First-principles data

Q: What does r2SCAN give for an In atom (bonded to 6 O; 3.90 Å from the defect) at an O vacancy (charge +2; the missing O was bonded to 2 Ga and 3 Zn; nearest metals Zn at 2.1 Å, Ga at 2.2 Å, Zn at 2.4 Å, Zn at 2.4 Å and Ga at 2.8 Å) in underdense amorphous InGaZnO4 of density 5.53 g/cm³ (remark: not checked against measurements; a learned potential made the glass; includes a lasting rearrangement of the glass; without the cell's charged background, about 0.2 eV higher per unit of positive charge; with the core hole its sign may differ)?
A: The initial-state In 1s binding energy relative to the average for indium in the defect-free film is 0.20 eV and the initial-state indium 1s core-electron binding energy minus that of the same atom without the defect is 0.01 eV.

Task: estimate the HSE06 result for a substitutional niobium impurity at the silicon site in alpha-quartz SiO2 (space group P3_221) (charge 0, spin 1/2, about C2 symmetry, nucleus: O with 1 Si at 1.61 Å and 1 Nb at 1.90 Å, 1.9 Å from the atom with the most spin, mean of 2 alike).
Answer: ¹⁷O principal hyperfine coupling constant (smallest in magnitude) 7.89 MHz, oxygen-17 hyperfine interaction tensor eigenvalue with the middle absolute value -8.70 MHz, ¹⁷O principal hyperfine coupling constant (largest in magnitude) 10.1 MHz and core contribution to the ¹⁷O Fermi contact term 2.78 MHz

Q: What does CCSD(T)//ωB97X-D3(BJ) give for the gas-phase dissociative electron attachment e⁻ + ZnMe(OH) → Zn(OH)⁻ + CH3 (remark: not checked against measurements)?
A: The thermodynamic threshold energy at 0 K is 1.76 eV.

Q: What does HSE06-D3(BJ)//r2SCAN+rVV10 give for tricarbonyl(trimethylenemethane)ruthenium adsorbed on a full inhibitor layer of ethanol (bound by EtOH + OH* → C2H5O* + H2O; 5.9 per nm²), less one molecule per cell, on amorphous HfO2 film surface with an areal OH density of 6.7/nm² (simulation cell cross-section 1.19 nm²) (remark: not checked against measurements; one patch of a glass that a learned potential made)?
A: The E_ads of the molecule (negative = bound) is -0.69 eV.

Q: What does r2SCAN+rVV10 give for thiophene adsorbed on Ru(0001), with a full layer of H in fcc hollows (coverage 0.99 per nm², intact)?
A: The shortest non-bonded adsorbate S to surface Ru distance is 3.83 Å.

Q: What does transition-state theory on rev-vdW-DF2//r2SCAN+rVV10 give for the reaction HfCp2Cl2 → C10H9Cl2Hf* + H* (by C-H scission; HfCp2Cl2 = dichlorobis(cyclopentadienyl)hafnium) at a full inhibitor layer of acetic acid (bound by AcOH → C2H3O2* + ½ H2; 7.4 per nm²), less one molecule per cell, on clean W(110) surface (1.48 nm² supercell, gas pressure 10 Pa) (remark: not checked against measurements; from a constrained structure, not a true saddle; its electronic state is in doubt; the final products' energy is unknown; with estimated vibrations)?
A: The log₁₀ of the net reaction rate per surface site (s⁻¹) at 150 °C, side reactions ignored is -50.0, the log₁₀ of the net reaction rate per surface site (s⁻¹) at 250 °C, side reactions ignored is -40.8 and the log₁₀ of the net reaction rate per surface site (s⁻¹) at 350 °C, side reactions ignored is -34.5.

Q: What does r2SCAN ΔSCF on r2SCAN+rVV10 geometries give for a B atom (bonded to 3 Cl, and to O of the surface) of intact adsorbed BCl3 on bare (0001) surface of α-Al2O3 (surface coverage 0.73 nm⁻²) (remark: not checked against measurements; at best metastable, as a reacted form is lower; a bond of the surface opens)?
A: The B 1s binding energy shift relative to B bonded to 3 Cl in gas-phase BCl3 is -0.78 eV, the initial-state term of ΔE_B(B 1s) relative to B attached to 3 Cl in BCl3 gas is 0.39 eV and the electronic relaxation part of the boron 1s XPS shift, referenced to B attached to 3 Cl in BCl3 vapour is -1.17 eV.

Task: estimate the HSE06-D3(BJ)//r2SCAN+rVV10 result for the reaction GaCl2* + F* + SiCl4(g) → GaCl3* + SiFCl3(g) at a top Ga atom (originally bonded to 6 F) on sixfold-coordinated site on GaF3(01-12) (2.01 nm^2 surface supercell) (remark: not checked against measurements; a state may be metastable).
Answer: ligand-uptake reaction energy 0.01 eV